Crystal & Case & Theory & Remark & Result \\
\hline
molecular N2 trapped interstitially in an amorphous In/Ga/Zn oxide, In:Ga:Zn = 1:1:4 & EF at the CBM, relative to N2 gas & r²SCAN & a learned potential made the glass; not checked against measurements; without dispersion & standard deviation of the energy of formation at charge 0 across sites neighbouring voids 0.35 eV \\
molecular H2 trapped interstitially in an amorphous In/Ga/Zn oxide, In:Ga:Zn = 1:1:2 & EF at the CBM, relative to H2 gas & HSE & a learned potential made the glass; not checked against measurements & standard deviation of the formation energy across sites next to voids where H2 remains intact (q = 0) 0.15 eV \\
an interstitial H2 molecule in amorphous In-Ga-Zn oxide (In:Ga:Zn = 4:2:3) & Fermi level at the conduction band minimum, against H2 gas & r²SCAN & a learned potential made the glass; not checked against measurements & standard deviation of the formation energy across sites next to voids where H2 remains intact (q = 0) 0.08 eV \\
an interstitial O2 molecule in amorphous In-Ga-Zn oxide (In:Ga:Zn = 2:1:2) & Fermi level at the conduction band minimum, against O2 gas & r²SCAN & a learned potential made the glass; not checked against measurements, and a related check on crystals missed; without dispersion & standard deviation of the energy of formation at charge 0 across sites neighbouring voids 0.38 eV; standard deviation of the energy of formation at charge -1 across sites neighbouring voids 0.36 eV; standard deviation of the energy of formation at charge -2 across sites neighbouring voids 0.32 eV \\
molecular H2 trapped interstitially in an amorphous In/Ga/Zn oxide, In:Ga:Zn = 3:2:1 & EF at the CBM, relative to H2 gas & r²SCAN & a learned potential made the glass; not checked against measurements & standard deviation of the formation energy across sites next to voids where H2 remains intact (q = 0) 0.12 eV \\
an interstitial N2 molecule in amorphous In-Zn oxide (In:Zn = 5:1) & Fermi level at the conduction band minimum, against N2 gas & r²SCAN & a learned potential made the glass; not checked against measurements; without dispersion & standard deviation of the energy of formation at charge 0 across sites neighbouring voids 0.37 eV \\
molecular O2 trapped interstitially in an amorphous In/Ga/Zn oxide, In:Ga:Zn = 3:1:2 & EF at the CBM, relative to O2 gas & DD-PBE0 & a learned potential made the glass; not checked against measurements, and a related check on crystals missed; without dispersion & standard deviation of the energy of formation at charge 0 across sites neighbouring voids 0.68 eV; standard deviation of the energy of formation at charge -1 across sites neighbouring voids 0.30 eV; standard deviation of the energy of formation at charge -2 across sites neighbouring voids 0.38 eV \\
an interstitial O2 molecule in amorphous InGaZnO4 of low density (5.53 g/cm³) & Fermi level at the conduction band minimum, against O2 gas & HSE06 (relaxed in HSE06) & a learned potential made the glass; not checked against measurements, and a related check on crystals missed; without dispersion & standard deviation of the energy of formation at charge 0 across sites neighbouring voids 0.33 eV; standard deviation of the energy of formation at charge -1 across sites neighbouring voids 0.33 eV; standard deviation of the energy of formation at charge -2 across sites neighbouring voids 0.42 eV \\
single water molecule incorporated molecularly or as two hydroxyl groups in amorphous indium gallium zinc oxide (In:Ga:Zn = 1:3:6) & Fermi level at the conduction band minimum, against water vapour & HSE & a learned potential made the glass; not checked against measurements, and a related check on crystals missed; without dispersion & standard deviation over sites beside voids of the formation energy (charge 0, as two hydroxyls) 0.43 eV; standard deviation over sites beside voids of the formation energy (charge 0, as a whole molecule) 0.25 eV \\
molecular N2 trapped interstitially in an amorphous In/Ga/Zn oxide, In:Ga:Zn = 2:1:1 & EF at the CBM, relative to N2 gas & DD-PBE0 & a learned potential made the glass; not checked against measurements; without dispersion & standard deviation of the energy of formation at charge 0 across sites neighbouring voids 0.67 eV \\
interstitial O2 molecule in In2O3 (amorphous) & EF at the CBM, relative to O2 gas & DD-PBE0 & a learned potential made the glass; not checked against measurements, and a related check on crystals missed; without dispersion & standard deviation of the energy of formation at charge 0 across sites neighbouring voids 0.21 eV; standard deviation of the energy of formation at charge -1 across sites neighbouring voids 0.43 eV; standard deviation of the energy of formation at charge -2 across sites neighbouring voids 0.45 eV \\
single O2 molecule in an interstitial position in amorphous 1:1 In-Zn oxide & EF at the CBM, relative to O2 gas & HSE06 (relaxed in HSE06) & a learned potential made the glass; not checked against measurements, and a related check on crystals missed; without dispersion & standard deviation of the energy of formation at charge 0 across sites neighbouring voids 0.62 eV; standard deviation of the energy of formation at charge -1 across sites neighbouring voids 0.28 eV; standard deviation of the energy of formation at charge -2 across sites neighbouring voids 0.20 eV \\
molecular N2 trapped interstitially in an amorphous In/Ga/Zn oxide, In:Ga:Zn = 10:1:1 & EF at the CBM, relative to N2 gas & HISS & a learned potential made the glass; not checked against measurements; without dispersion & standard deviation of the energy of formation at charge 0 across sites neighbouring voids 0.47 eV \\
molecular N2 trapped interstitially in an amorphous In/Ga/Zn oxide, In:Ga:Zn = 5:1:6 & EF at the CBM, relative to N2 gas & r²SCAN & a learned potential made the glass; not checked against measurements; without dispersion & standard deviation of the energy of formation at charge 0 across sites neighbouring voids 0.29 eV \\
one added water molecule (whole or as two hydroxyls) in amorphous In-Zn oxide (In:Zn = 1:5) & Fermi level at the conduction band minimum, against water vapour & HISS & a learned potential made the glass; not checked against measurements, and a related check on crystals missed; without dispersion & standard deviation over sites beside voids of the formation energy (charge 0, as two hydroxyls) 0.66 eV; standard deviation over sites beside voids of the formation energy (charge 0, as a whole molecule) 0.70 eV \\
single O2 molecule in an interstitial position in amorphous 1:5 Ga-Zn oxide & EF at the CBM, relative to O2 gas & HISS & a learned potential made the glass; not checked against measurements, and a related check on crystals missed; without dispersion & standard deviation of the energy of formation at charge 0 across sites neighbouring voids 0.35 eV; standard deviation of the energy of formation at charge -1 across sites neighbouring voids 0.40 eV; standard deviation of the energy of formation at charge -2 across sites neighbouring voids 0.37 eV \\